Calculated properties

At the DFT-r2SCAN level, a Ga atom (bonded to 5 O; 3.74 Å from the defect) at interstitial H (charge -1; as a hydroxyl; nearest metals Zn at 2.4 Å, Ga at 2.5 Å, Ga at 2.5 Å, In at 2.7 Å and Zn at 3.2 Å) in glassy InGaZnO4 (remark: such values missed their lab check; a learned potential made the glass; metals trap two of the electrons, and in HSE06 such forms are almost never as stable as charge +1; includes a lasting rearrangement of the glass; the sign means little, as η is near 1) shows a ⁷¹Ga quadrupole coupling C_Q (eQV_zz/h) of -12.2 MHz and a quadrupolar asymmetry of 0.90.